GGA-PBEsol run on hexagonal InC (P6₃/mmc, #194), (0001)-oriented surface, 5.0 Å thick film finished: surface energy γ = 0.5 J/m²
GGA-PBEsol run on monoclinic ordered W₀.₅Mo₀.₅Si₂ (C2/m, #12), (110)-oriented surface, 8.9 Å thick film finished: surface energy γ = 2.5 J/m²
SevenNet-l3i5 (machine-learned potential) run on orthorhombic Ta₂MoCN₂ (Amm2, #38), (010)-oriented surface, 4.5 Å thick film finished: surface energy γ = 2.6 J/m²
GGA-PBEsol run on HfTiSi4 (F222), (110) surface, 4.2 Å film finished: surface energy γ = 2.1 J/m²
MACE-MPA-0 (machine-learned potential) run on tetragonal CoNiSi₄ (P4/mmm, #123), (101)-oriented surface, 6.2 Å thick film finished: surface energy γ = 1.3 J/m²
MACE-MPA-0 (machine-learned potential) run on tetragonal CoSbO₄ (I4̄m2, #119), (100)-oriented surface, 3.9 Å thick film finished: surface energy γ = 0.6 J/m²
PET-OMat-S (machine-learned potential) run on FeNi2 (I4/mmm), (001) surface, 21.2 Å film finished: surface energy γ = 2.3 J/m²
GGA-PBEsol run on β-Tl, (111)-oriented surface, 9.2 Å thick film (remark: doubtful: it includes the strain energy of another functional's geometry) finished: surface energy γ = 0.3 J/m² [measured: Tl (phase not stated): mean surface energy = 0.56 J/m² (553 K)]
DFT-LDA run on tetragonal NbNiAl₂ (I4̄m2, #119), (100)-oriented surface, 3.8 Å thick film (remark: doubtful: it includes the strain energy of another functional's geometry) finished: surface energy γ = 2.1 J/m²
DFT-LDA run on Ti2MoSi6 (C222), (001) surface, 13.0 Å film (remark: doubtful: it includes the strain energy of another functional's geometry) finished: surface energy γ = 2.4 J/m²
DFT-LDA run on Zn3SSe2 (Cmc21), (100) surface, 11.7 Å film (remark: doubtful: it includes the strain energy of another functional's geometry) finished: surface energy γ = 0.5 J/m²
GGA-PBEsol run on monoclinic ordered Ge₀.₅Si₀.₅O₂ (Pc, #7), (010)-oriented surface, 5.1 Å thick film finished: surface energy γ = 0.7 J/m²